First-principles data

formula, system, functional, remark, 0 K thermochemical threshold energy [eV]
"dissociative electron ionisation of an isolated GaI₂ molecule into GaI⁺, atomic iodine and 2 outgoing electrons", -, ωB97M-V//ωB97X-D3(BJ), not checked against measurements, 10.01
gas-phase dissociative electron attachment e⁻ + C5Me5 → C10H14 (SMILES C=C1C(C)=C(C)C(C)=C1C) + H⁻, parent molecule: pentamethylcyclopentadienyl radical, PBE0-D3(BJ)//ωB97X-D3(BJ), not checked against measurements, 1.68
gas-phase ion-pair formation e⁻ + InHEt2 → InEt2⁺ + H⁻ + e⁻, -, r2SCAN-D4//ωB97X-D3(BJ), not checked against measurements, 7.90
gas-phase dissociative ionization e⁻ + SiMe(NMe2)2 → Si(NMe2)2⁺ + CH3 + 2 e⁻, -, CCSD(T)//ωB97X-D3(BJ), not checked against measurements, 9.22
gas-phase ion-pair formation e⁻ + Si(NMe2)2 → Si(NMe2)⁺ + NMe2⁻ + e⁻, -, PBE0-D3(BJ)//ωB97X-D3(BJ), not checked against measurements, 9.51
gas-phase dissociative ionization e⁻ + Se(NHMe)2 → Se(NHMe)⁺ + NHMe + 2 e⁻, -, PBE0-D3(BJ)//ωB97X-D3(BJ), not checked against measurements, 10.18
gas-phase dissociative ionization e⁻ + Zr(MeCp)(OMe) → Zr(MeCp)⁺ + OCH3 + 2 e⁻, -, r2SCAN-D4//ωB97X-D3(BJ), not checked against measurements, 10.34
the gas-phase dissociative ionization e⁻ + BHBr → BH + Br⁺ + 2 e⁻, -, r2SCAN-D4//ωB97X-D3(BJ), not checked against measurements, 16.03
gas-phase ion-pair formation e⁻ + Sc(OMe)2 → Sc(OMe)⁺ + OCH3⁻ + e⁻, -, CCSD(T)//ωB97X-D3(BJ), not checked against measurements, 9.64
gas-phase dissociative ionization e⁻ + MoCpBr2 → MoCpBr + Br⁺ + 2 e⁻, -, ωB97M-V//ωB97X-D3(BJ), not checked against measurements, 15.00
electron-impact ion-pair formation from gas-phase Fe(C₆H₆) giving C₆H₆⁺ + Fe⁻, -, CCSD(T)//ωB97X-D3(BJ), not checked against measurements; some of this molecule's thresholds have a large triples correction, 10.12
the gas-phase dissociative electron attachment e⁻ + RuI(CO)4 → Ru(CO)4⁻ + I, -, B2GP-PLYP-D3(BJ)//ωB97X-D3(BJ), not checked against measurements, -0.13
the gas-phase dissociative ionization e⁻ + GaCl(OEt) → GaCl + OEt⁺ (rearranged) + 2 e⁻, -, ωB97M-V//ωB97X-D3(BJ), not checked against measurements, 7.61
the gas-phase dissociative ionization e⁻ + Si(SiH3)F2 → Si(SiH3)F + F⁺ + 2 e⁻, -, B2GP-PLYP-D3(BJ)//ωB97X-D3(BJ), not checked against measurements, 22.81
gas-phase dissociative ionization e⁻ + InMe(SMe) → InMe⁺ + SMe + 2 e⁻, -, PBE0-D3(BJ)//ωB97X-D3(BJ), not checked against measurements, 8.91
gas-phase ion-pair formation e⁻ + GePhCl3 → GePhCl2⁺ + Cl⁻ + e⁻, -, r2SCAN-D4//ωB97X-D3(BJ), not checked against measurements, 7.56